{"compound": "GeSi2Sn", "space_group": "R3m", "system": "(11-20) surface plane, hydrogen-terminated film, 4.1 Å thick", "method": "PBE", "ionisation energy [eV]": 5.01}
{"compound": "GaSc", "space_group": "Pm-3m", "system": "(110) surface plane, thickness t = 14.2 Å", "method": "PBEsol", "remark": "doubtful: it includes the strain energy of another functional's geometry", "γ_surf [J m⁻²]": 1.34}
{"compound": "SrHf5", "space_group": "P2/m", "system": "(110) surface, 11.1 Å film", "method": "PET-OMat-S (machine-learned potential)", "γ_surf [J m⁻²]": 1.06}
{"compound": "MoSe7TeW3", "space_group": "P3m1", "method": "GFN1-xTB (tight binding)", "theoretical largest eigenvalue gap in the neighborhood of the Fermi level [eV]": 0.812, "theoretical energy of the lowest unoccupied state relative to the highest occupied state [eV]": 0.812}